Simulation summary

formula & symmetry & functional & result \\
\hline
Sr2NiIrIn4 & No. 38 & DFT-r2SCAN & Ni–In nearest-neighbor distance 2.70 Å; Ir–In nearest-neighbor distance 2.78 Å; Sr–Ni nearest-neighbor distance 3.04 Å; Sr–Ir nearest-neighbor distance 3.08 Å \\
Sc2SbTe & R-3m & r²SCAN+rVV10 & Sc–Sb nearest-neighbor distance 2.88 Å; Sc–Te nearest-neighbor distance 2.98 Å \\
Na2MgPo2 & No. 72 & r²SCAN+rVV10 & Mg–Po nearest-neighbor distance 2.88 Å; Na–Po nearest-neighbor distance 3.19 Å \\
Pd9GaSn2 & No. 107 & DFT-r2SCAN & minimum Pd–Pd interatomic distance 2.70 Å; Pd–Ga nearest-neighbor distance 2.71 Å; Pd–Sn nearest-neighbor distance 2.80 Å \\
K2Er2HfSe6 & No. 12 & r²SCAN+rVV10 & Hf–Se nearest-neighbor distance 2.69 Å; Er–Se nearest-neighbor distance 2.82 Å; K–Se nearest-neighbor distance 3.24 Å \\
Ag3AuF6 & P21/c & DFT-r2SCAN & Au–F nearest-neighbor distance 1.96 Å; Ag–F nearest-neighbor distance 2.16 Å \\
YIrPtGe2 & No. 129 & DFT-r2SCAN & Ir–Ge nearest-neighbor distance 2.38 Å; Pt–Ge nearest-neighbor distance 2.53 Å; Y–Ge nearest-neighbor distance 3.21 Å \\
NiFeCrO4 & P4122 & r²SCAN+U & Fe–O nearest-neighbor distance 1.89 Å; Cr–O nearest-neighbor distance 1.97 Å; Ni–O nearest-neighbor distance 2.04 Å \\
Ba2MgZrS5 & No. 36 & r²SCAN+rVV10 & Mg–S nearest-neighbor distance 2.36 Å; Zr–S nearest-neighbor distance 2.47 Å; Ba–S nearest-neighbor distance 3.04 Å \\
La4CoIr & No. 65 & DFT-r2SCAN & La–Co nearest-neighbor distance 2.72 Å; La–Ir nearest-neighbor distance 2.84 Å \\
TlCuScSe3 & No. 11 & r²SCAN+rVV10 & Cu–Se nearest-neighbor distance 2.41 Å; Sc–Se nearest-neighbor distance 2.68 Å; Tl–Se nearest-neighbor distance 3.18 Å \\
Tl3SrGa3I8 & R-3m & r²SCAN+rVV10 & Ga–I nearest-neighbor distance 3.27 Å; Sr–I nearest-neighbor distance 3.29 Å; Tl–I nearest-neighbor distance 3.46 Å \\
Cd(NH3)2B6O10N2H6 & Fdd2 & r²SCAN+rVV10 & N–H nearest-neighbor distance 1.01 Å; B–O nearest-neighbor distance 1.36 Å; Cd–N nearest-neighbor distance 2.28 Å \\
Pr4SmN5 & No. 79 & DFT-r2SCAN & Sm–N nearest-neighbor distance 2.44 Å; Pr–N nearest-neighbor distance 2.51 Å \\
TaCoRuSn & No. 216 & DFT-r2SCAN & Co–Sn nearest-neighbor distance 2.72 Å; Ta–Co nearest-neighbor distance 2.72 Å; Ta–Ru nearest-neighbor distance 2.72 Å \\
Pd6Cu3Ag2 & No. 166 & DFT-r2SCAN & Pd–Cu nearest-neighbor distance 2.61 Å; minimum Ag–Ag interatomic distance 2.76 Å; minimum Pd–Pd interatomic distance 2.76 Å \\